## Sb$_2$S$_3$, ultrathin sheet
DFT-HSE06 results
theoretical band gap: 1.14 eV

## Na4SnO3 in Cc
DFT-PBEsol results
electron effective mass: 1.37 m_e